Computed values

Task: estimate the WC result for NbN (I41md).
Answer: calculated lowest direct band-gap energy E_dir 0.674 eV

Task: estimate the PBE0@PBE result for Zn₂SeTe (R3m) (+2% uniaxial deformation along [0001], cell otherwise fixed).
Answer: calculated lowest direct band-gap energy E_dir 1.999 eV
Measurements on unstrained ZnSe0.5Te0.5 (alloy, F-43m) find a band gap of 2.12 eV.

Task: estimate the LDA result for CsRbGa₂BrCl₅ (Imm2).
Answer: calculated lowest direct band-gap energy E_dir 1.627 eV

Q: What does HSE06@PBE give for Li₃Bi (P6₃/mmc) (+1.6% uniaxial strain parallel to [112̄0])?
A: The calculated lowest direct band-gap energy E_dir is 1.483 eV.

Q: What does PBE0 give for TiGe₃O₈ (C2/m)?
A: The calculated lowest direct band-gap energy E_dir is 4.471 eV.

Q: What does PBE give for Ge₂Si₃ (R3m)?
A: The calculated lowest direct band-gap energy E_dir is 0.784 eV.

Task: estimate the HSE06@PBE result for GeAl₂HfO₆ (P4/mmm).
Answer: calculated lowest direct band-gap energy E_dir 3.791 eV

Q: What does PBE+D3(BJ) give for InTaS2Se2 (Pm) (+0.5% biaxial strain in the (100) plane) (remark: doubtful: the gap is so narrow that the bands may be crossed or inverted)?
A: The calculated lowest direct band-gap energy E_dir is 0.339 eV.